According to B2GP-PLYP-D3(BJ)//ωB97X-D3(BJ), the gas-phase ion-pair formation e⁻ + GaMe(NMe2) → GaMe⁺ + NMe2⁻ + e⁻ (remark: not checked against measurements) has a thermochemical onset at 0 K of 8.93 eV.
According to r²SCAN-D4//ωB97X-D3(BJ), the gas-phase dissociative ionization e⁻ + InHMe → InMe⁺ + H + 2 e⁻ (remark: not checked against measurements) has a thermochemical onset at 0 K of 8.77 eV.
According to ωB97M-V//ωB97X-D3(BJ), the gas-phase ion-pair formation e⁻ + In(MeCp)Me2 → InMe2⁺ + MeCp⁻ + e⁻ (remark: not checked against measurements) has a thermochemical onset at 0 K of 6.72 eV.
According to PBE0-D3(BJ)//ωB97X-D3(BJ), the gas-phase DEA reaction e⁻ + SrF → Sr + F⁻ (remark: not checked against measurements) has a thermochemical onset at 0 K of 2.31 eV.
According to B2GP-PLYP-D3(BJ)//ωB97X-D3(BJ), the gas-phase dissociative electron attachment e⁻ + Cu(OH)(dmap) → Cu(dmap) + OH⁻ (dmap: 1-dimethylamino-2-propoxo) (remark: not checked against measurements) has a thermochemical onset at 0 K of 1.00 eV.
At the PBE0-D3(BJ)//ωB97X-D3(BJ) level, the gas-phase dissociative ionization e⁻ + CBrI3 → CI3 + Br⁺ + 2 e⁻ shows a thermochemical onset at 0 K of 13.84 eV.
According to r²SCAN-D4//ωB97X-D3(BJ), the gas-phase dissociative ionization e⁻ + iPrCp → C5H4⁺ (SMILES [C]1C=CC=C1) + iPr + 2 e⁻ (parent molecule: isopropylcyclopentadienyl radical) (remark: not checked against measurements) has a thermochemical onset at 0 K of 12.41 eV.
At the CCSD(T)//ωB97X-D3(BJ) level, the gas-phase dissociative ionization e⁻ + HfO → Hf⁺ + O + 2 e⁻ (remark: not checked against measurements; includes a large, rough spin-orbit shift; an atom's spin-orbit lowering may be too small) shows a thermochemical onset at 0 K of 14.87 eV.
At the ωB97M-V//ωB97X-D3(BJ) level, the gas-phase dissociative ionization e⁻ + HfCpCl → HfCl + Cp⁺ + 2 e⁻ (remark: not checked against measurements; a ground state's spin is unsure; spin-contaminated) shows a thermochemical onset at 0 K of 12.95 eV.
According to CCSD(T)//ωB97X-D3(BJ), electron-impact ion-pair formation from gas-phase NiO(OH) giving Ni(OH)⁺ and O⁻ (remark: not checked against measurements) has a thermochemical onset at 0 K of 10.88 eV.
At the r²SCAN-D4//ωB97X-D3(BJ) level, the gas-phase dissociative electron attachment e⁻ + NHSiMe3 → (CH3)3SiN + H⁻ (parent molecule: trimethylsilylaminyl radical) (remark: not checked against measurements) shows a thermochemical onset at 0 K of 3.38 eV.
At the CCSD(T)//ωB97X-D3(BJ) level, the gas-phase ion-pair formation e⁻ + Fe(CO)(NO) → Fe(NO)⁻ + CO⁺ + e⁻ (remark: not checked against measurements; some of this molecule's thresholds have a large triples correction) shows a thermochemical onset at 0 K of 14.10 eV.